DFT results

According to HSE06, defect chalcopyrite CdAl2S4 (space group I-4) has an energy of formation of -1.12 eV per atom. According to r²SCAN+U, ZnMnSiO4 (space group #148) has a shear modulus of 28 GPa and a Young's modulus of 76 GPa. According to evGW0 from r²SCAN, ZnIn2GeN4 (space group #121) has a least direct gap by evGW0 of 1.67 eV. At the r²SCAN+rVV10 level, ZrZn15Sn16Sb16P16 (space group #1) shows a volume of 26.6 Å³ per atom. At the r2SCAN level, Ca2GaGeN (space group #11) shows a shear modulus of 43 GPa and a Young's modulus of 104 GPa. According to r²SCAN+rVV10, against HSE06's band edges, the point defect Mo_Cu in CuGaTeSe (space group #24) has a defect's donor level, below the conduction-band bottom of 0.17 eV, a defect's acceptor level, above the valence-band top of 1.09 eV, a defect's deepest level, from the nearer band edge of 0.48 eV, a peak of the defect's emission of 0.64 eV and a defect's classical barrier to capture of 1.07 eV. According to r2SCAN, ErY3Ti4Si2O18 (space group P21) has a density of 4.87 g/cm³ and an energy above competing phases of -16 meV/atom. According to r²SCAN+rVV10, the In7BSe20 (100) surface (space group #8) (remark: perhaps lowered by a distortion) has a surface energy of 0.21 J/m². According to r2SCAN, BaCu2O2 (space group I41/amd) has a bulk modulus of 76 GPa. At the r²SCAN+rVV10 level, CaBiO3 (space group #146) shows a volume of 14.7 Å³ per atom. At the r2SCAN level, VNi4Ge (space group C2/m) shows a mean energy of a set of vacancies of 1.15 eV. At the DD-r²SCANH with spin-orbit coupling level, AgMgGaTe3 (space group Cm) shows an excess of the least direct gap over the band gap by DD-r2SCANH of 0.00 eV. According to HSE06+D3, Zn2Si2As3P (space group C2) has a theoretical least direct gap of 1.72 eV, a theoretical band gap with spin-orbit coupling of 1.67 eV, a density of 4.56 g/cm³ and an energy above competing phases of 3 meV/atom. According to r²SCAN+rVV10, LaAuZnAs2 (space group #156) has a net moment of 0.00 μB per atom. At the r2SCAN level, trisodium orthovanadate (Na3VO4) (space group #121) shows a shear modulus of 20.8 GPa and a Young's modulus of 55.4 GPa. At the r2SCAN level, the CuAu II (1110) surface (remark: on (1 1 10), O next to Cu, H to Au) shows a barrier to splitting adsorbed H2O in r2SCAN of 1.16 eV, a barrier to splitting gaseous H2O in r2SCAN of 0.76 eV, an energy of H2O's fragments side by side in r2SCAN of 0.25 eV and a transition-state energy for splitting H2O in r2SCAN of 0.759 eV. At the HSE06 level, BaSiP2 (space group C2/c) shows a theoretical band gap of 1.44 eV. At the HSEsol level, BaNdGaO4 (space group #19) shows an energy of formation of -2.88 eV per atom. According to r²SCAN+rVV10, MgZnSe2 (space group #31) has a shear modulus of 22 GPa and a Young's modulus of 59 GPa. According to r2SCAN, the neutral point defect Va_N in Nb3N2 (space group #167) has a change of the net moment by a vacancy of 0.00 μB. At the r2SCAN level, Th2Ir5B4 (space group Fmmm) shows a net moment of 0.00 μB per atom. According to r2SCAN, the (010) surface of CrB-type YGe (space group Cmcm) has a work function of 2.48 eV. According to r²SCAN+rVV10, the Ag2HgSnTeS3 (110) surface (space group #8) has a surface energy of 0.41 J/m². According to r2SCAN, the KAu3Sn3 (111) surface (space group #59) has a surface energy of 0.51 J/m².